Simulation summary

When sodium in an interstitial position in rutile SnO2 is calculated with r²SCAN with HSE06 band edges, the (0/+) CTL below the CBM is 0.02 eV.
When a silicon-for-gallium substitution in GaAs is calculated with r²SCAN with HSE06 band edges (remark: further charges may be stable), the (0/+) CTL below the CBM is 0.01 eV. As measured, GaAs (zincblende, F-43m) has a defect level below the conduction band of 0.0058 eV (for Si, donor, Ga site).
We ran HSE06 on a boron-for-zinc substitution in ZnO (remark: further charges may be stable) and found that its (0/+) CTL below the CBM is 0.03 eV.
When a tantalum-for-titanium substitution in 6H-BaTiO3 (Wyckoff position 2a (0, 0, 0)) is calculated with r²SCAN with HSE06 band edges (remark: The perfect crystal gains by a distortion that a defect or a carrier set off in another calculation, so it is probably unstable at 0 K, and these numbers are for the undistorted form), the (0/+) CTL below the CBM is 0.00 eV.
We ran r²SCAN with HSE06 band edges on Be on C's site in 4H-SiC (space group P63mc) (site 2a at 0 0 0.19) (remark: further charges may be stable) and found that its (−/0) CTL below the CBM is 1.32 eV, its (2−/−) CTL above the VBM is 2.42 eV and its (2−/−) CTL below the CBM is 0.72 eV. In the lab, SiC (6H, P63mc) shows a defect level above the valence band of 0.32 eV (for Be, acceptor), a defect level above the valence band of 600 meV (for Be, 300 to 1000 K, acceptor, second of two levels, Hall data) and a defect level above the valence band of 0.6 eV (for Be, acceptor, second of two levels, p-type, Hall effect).